Simulation summary

Compound  Case  Method  Remark  Minimum Si–Si bond length [Å]  Maximum Si–Si bond length [Å]  Si–C bond length to the adsorbate [Å]
Si(100)-(2×1), with one Cl on each dimer atom  surface Si atom (bonded to 3 Si, and to C of the adsorbate; 1.9 Å below the adsorbate-free surface's top heavy atom) beside reacted AlEt3 (split into C4H10AlCl (with Cl from the slab, with no bond to the surface) and C2H5 (on Si)), coverage 0.85 per nm²  r2SCAN+rVV10  other products may be lower  2.37  2.40  1.88